Simulation summary

InGaZnO4 in the amorphous state, Ga atom (with a share of the trapped electrons; neighbours O at 1.84, 1.88 and 1.89 Å; nearest metal In at 2.63 Å; 2.2 Å from the defect) at an O vacancy holding one H (charge -1; as H on metal; the missing O was bonded to 1 In and 3 Ga; nearest metals Ga at 2.0 Å, Ga at 2.2 Å, Ga at 2.5 Å, In at 2.5 Å and In at 2.9 Å) | LAK ΔSCF on r2SCAN geometries (remark: not checked against measurements; a learned potential made the glass; metals trap two of the electrons, and in HSE06 such forms are almost never as stable as charge +1; without the cell's charged background, about 0.2 eV higher per unit of positive charge) | Ga 2p core-level shift (CLS) from the mean Ga binding energy in the pristine film: -0.37 eV